First-principles data

compound; space group; theory; theoretical energy band gap [eV]
BaCaCu4Si4N2; Cmmm; LAK; 0.00